Computed values

Formula & Space group & System & Theory & Remark & Result \\
\hline
W4Rh5Zn & P4/mmm & - & SevenNet-l3i5 (machine-learned potential) & - & volume 15 Å³/atom \\
MnNiSn intermetallic & F-43m, #216 & - & SevenNet-0 (machine-learned potential) & - & shear modulus (Hill average) 21.15 GPa; Young's modulus (Hill average) 58.52 GPa; elastic constant C11 113.2 GPa; elastic constant C12 69.09 GPa; elastic constant C44 20.57 GPa; Poisson's ratio (Hill average) 0.384 \\
niobium tungsten carbide (Nb4W2C5) & C2, #5 & P_C center (site 4 of 5), sublattice concentration 1/15 & r2SCAN+rVV10+SOC & doubtful: it includes the strain energy of another functional's geometry & substitution energy 1.7 eV \\
magnesium yttrium platinum silicide (MgYPt2Si2) & P-3m1, #164 & (11-20) facet, 6.3-Å-thick slab & r2SCAN & - & work function 4.3 eV \\
Ag2Al6AsP3Te4 & Fmm2, #42 & - & r2SCAN & - & hole mass (harmonic mean over directions) 0.655 m_e; energy of mixing from AgAl3As2Te2 and AgAl3P2Te2 in the P-4m2 structure 0.845 meV/atom \\
CaMg5Cu2 intermetallic & Immm, #71 & (010) facet, 4.1-Å-thick slab & HSE06 & doubtful: it includes the strain energy of another functional's geometry & surface energy 0.8 J/m2 \\
Sr8Ca intermetallic & I4/mmm, #139 & (001) facet, 5.9-Å-thick slab & r2SCAN & - & work function 2.4 eV \\
strontium zirconium selenide (SrZrSe3) & Pnma, #62 & (010) facet, 3.9-Å-thick slab & r2SCAN+D3(BJ) & - & electron affinity 4.4 eV \\
zirconium titanium tantalum silicide (ZrTiTa2Si8) & Amm2, #38 & - & HSE12 & - & density of states within about 0.4 eV of the Fermi level 0.318 states/eV per atom \\
TaW2Mo4 intermetallic & Cm, #8 & (010) facet, 7.9-Å-thick slab & PBEsol & - & work function 4.2 eV \\
Ga5AlP5Sb & Pmm2, #25 & - & HSE06 & - & calculated widest gap near the Fermi level 1.508 eV; calculated gap between filled and empty levels 1.508 eV \\
KYbS2 & - & (11-20) film, about 8 Å thick, with Na for the outermost K & r2SCAN & 4f levels left out & ionization potential 5.1 eV \\
MgHgZn4S6 & P3m1 & neutral Li interstitial, 36-atom cell, from the pure elements & r2SCAN & - & formation energy 0.2 eV \\
AlCl3 & R-3 & sheet, 1 layer & rVV10 & - & electron affinity 2.7 eV \\
Ba2VS4 & I4/mmm & Nb substituting for V, 1 in 5 & HSE06 & - & net spin moment of the cell 5 μB; largest spin moment on one atom 1.264 μB \\
CdZn3SnO6 & R3m & neutral O vacancy (next to 1 Zn), 33-atom cell, from the pure elements & LDA & doubtful: it includes the strain energy of another functional's geometry & formation energy 3.3 eV \\
Sc3Pd2Ni intermetallic & P-3m1, #164 & (10-10) facet, 3.9-Å-thick slab & r2SCAN & - & surface energy 1.5 J/m2 \\
Y3Pd2Zn intermetallic & P-3m1, #164 & - & optB88-vdW & - & density of states within about 0.4 eV of the Fermi level 0.685 states/eV per atom \\
YFBr2 & P6_3/mmc, #194 & ultrathin sheet, 2 ML & HSE12s & - & electron affinity 3.2 eV \\
lithium radium silver arsenide (LiRaAgAs2) & I-4m2, #119 & V_Ra^0 center, supercell size: 25 atoms, reference: pure elements & r2SCAN & - & formation energy 3.4 eV \\
WRh3 & Pmmn & - & SevenNet-l3i5 (machine-learned potential) & - & lowest optical phonon at the zone centre (negative if imaginary) 57.19 cm⁻¹ \\
MgCdS2 & Pmc21 & (010) surface, 14.1 Å film & r2SCAN+rVV10 & - & ionization potential 6.7 eV \\
barium rhenium oxide (Ba3ReO6) & I4/m, #87 & - & r2SCAN & - & density of states within about 0.4 eV of the Fermi level 0.315 states/eV per atom; spin polarisation near the Fermi level 86.74 %; largest spin moment on one atom 0.535 μB \\
Al3PAs2 & P63mc & Ge substituting for As (site 1 of 2), 1 in 16 & r2SCAN0 & doubtful & net spin moment of the cell 0.000 μB; largest spin moment on one atom 0.000 μB \\
BaSc2As2 & I4/mmm & (100) surface, 8.8 Å film & PBEsol & - & mean distance to the nearest neighbour 2.781 Å; distance between the film's outermost nuclei 6.823 Å; shortest distance between two atoms 2.596 Å \\
FeCoNi2 intermetallic & P-3m1, #164 & (10-10) facet, 6.4-Å-thick slab & PBEsol & - & work function 5.0 eV \\
LiTlCl4 & C2/m & sheet, 2 layers & r2SCAN+D4 & - & cleavage energy 0.1 J/m2 \\
orthorhombic LuGaO3 & - & (001) facet, 10.3-Å-thick slab & HSE12s+SOC & doubtful: it includes the strain energy of another functional's geometry & surface energy 1.6 J/m2 \\
Ba3Ag2Sn2 intermetallic & C2/m, #12 & (010) facet, 9.9-Å-thick slab & HSE06 & doubtful: it includes the strain energy of another functional's geometry & surface energy 0.6 J/m2 \\
zirconium rhodium nitride (Zr3RhN) & - & slab model of the (110) surface, thickness ≈ 9 Å, indices referred to the ordered cell, Hf substituted for the outermost Zr & HSE06 & - & calculated band gap 0.0 eV \\
Nb6RhAu & Pm-3 & neutral Nb-on-Rh antisite, 32-atom cell & HISS & - & density of states within about 0.4 eV of the Fermi level 0.635 states/eV per atom \\
ordered Li3As0.5Sb0.5 & P-6m2, #187 & V_Li^0 center (next to 3 Sb), supercell size: 24 atoms, reference: pure elements & HSE06 & doubtful: it includes the strain energy of another functional's geometry & formation energy 1.7 eV \\